{"formula": "tetragonal NiPdFe2", "sg": "P4/mmm", "case": "cobalt dopant on a nickel site, 25% Co", "xc": "DFT-PBEsol", "lattice parameter a [Å]": 3.629, "c lattice constant [Å]": 3.645, "mean dopant–neighbour distance over the 12 closest atoms [Å]": 2.565, "change in cell volume per atom [%]": -0.074}
{"formula": "cubic ZnAgMg2", "sg": "Fm-3m", "xc": "DFT-PBE", "lattice parameter a [Å]": 6.639, "crystal density [g/cm3]": 5.036, "mean NN distance [Å]": 2.875, "shortest interatomic distance d_min [Å]": 2.875}